* amorphous Al2O3 with 7.2 OH per nm², bis(dimethylamino)dimethylsilane adsorbed, 1.11 nm² cell: transition-state theory on ωB97M-V//r2SCAN+rVV10 (remark: not checked against measurements; one patch of a glass that a learned potential made; the slab has a lower form) Arrhenius desorption activation energy of the intact molecule at 250 °C 1.38 eV, 150 °C rate constant for desorption as the intact molecule, as log10(k/s⁻¹) 4.6, 250 °C rate constant for desorption as the intact molecule, as log10(k/s⁻¹) 7.8, 350 °C rate constant for desorption as the intact molecule, as log10(k/s⁻¹) 9.9, 450 °C rate constant for desorption as the intact molecule, as log10(k/s⁻¹) 11.4
* H3O⁺-mediated acid hydrolysis of SiCl3-Cl at the silicon–chlorine bond in aqueous media, 3 additional explicit H₂O, etchant at 1 mol L⁻¹, associative reaction path: ωB97M-V/SMD//B3LYP-D4 (remark: this method missed its lab check; probably too high, as the hydronium must stay beside the bond) reactant complex (RC) electronic energy relative to infinitely separated reactants -11.8 kJ mol⁻¹, Eel(TS1, Si-O formation) − Eel(separated reactants) 8.6 kJ mol⁻¹, ΔE_elec of the intermediate (adduct) vs. separated reactants -7.0 kJ mol⁻¹, second-transition-state electronic energy ΔE measured from the isolated reactants (Si–Cl bond scission accompanied by 2 H transfers) 19.3 kJ mol⁻¹, relative electronic energy of the product complex (separated reactants set to zero) -37.8 kJ mol⁻¹
* WSi2 (space group I4/mmm), free-standing 0.68 nm thick (110) film, 3 atomic layers, with 5.6 F atoms/nm² adsorbed in an ordered layer on the top face, 300 K, current along [1-10]: PBEsol on rescaled r2SCAN geometries (remark: not checked against measurements) ballistic conductance per unit width 5.28 G₀/nm, ballistic conductance per unit area 0.601 ×10¹⁵ S/m², ratio of ballistic conductance per cross-sectional area to that of the bulk 4.37, CRTA conductivity divided by the bulk value at identical τ 2.22, majority-spin fraction of the ballistic conductance 50 %, fraction of the adsorbate-free film's ballistic conductance along the same lattice direction 0.720
* periodic bulk crystal of ZrF4 (space group C2/c), etch reaction ZrF4(s) + 2 H(Me2amd)(g) → ZrF2(Me2amd)2(g) + 2 HF(g) (Me2amd = N,N'-dimethylacetamidinate): r2SCAN+rVV10 overall reaction energy, normalised to the number of atoms removed 3.42 eV
* surface reaction SiFI3* → SiFI2* + I* on the Ni-terminated δ-Ni2Si(100) surface (axes b < a < c): optB88-vdW//rev-vdW-DF2 (remark: the same calculation in rev-vdW-DF2 missed its lab check) intrinsic activation energy of the surface step, from the adsorbed reactant 0.11 eV, transition-state energy referenced to the vapour-phase reactant -1.72 eV
* mono-H-terminated Si(111), one H per top-layer Si, etch step (*Si)SiHF2 → *SiF + SiHF(g) (SiHF leaving), surface area of 1.15 nm² per cell: r2SCAN+rVV10 Si-F distance of the newly formed bond in the product 1.62 angstrom
* cleavage of the Ge–H bond in GeF3-H by aqueous HF, 3 additional explicit H₂O, etchant at 1 mol L⁻¹, associative reaction path: ωB97M-V/SMD//B3LYP-D4 (remark: this method missed its lab check; no saddle was found, so a constrained structure stands in for it) Eel(TS1, Ge-O formation) − Eel(separated reactants) -12.9 kJ mol⁻¹
* isobutene adsorbed on α-cristobalite SiO2(101) with 4.9 single silanols per nm², molecularly adsorbed at 0.61 per nm²: r2SCAN+rVV10 sum of the net atomic Bader charges over the adsorbate 0.05 e, adsorption-induced vacuum level shift -0.17 eV